Calculated properties

Cd5S3Se2 (space group #119), (100) facet, 6.3 Å thick layer; LDA; ionization energy: 5.9 eV
FeB-type titanium monosilicide, neutral interstitial B atom, Ti-rich limit, 32-atom supercell; PET-OMat-S (machine-learned potential); formation energy: 1.2 eV
β-silicon carbide, (110) facet, H-terminated 13.9 Å slab; PBE; distance between the film's outermost nuclei other than H: 12.35 Å; shortest distance between two atoms other than H: 1.874 Å
cesium tin(IV) iodide (space group #225); PBE; computed band gap: 0.3 eV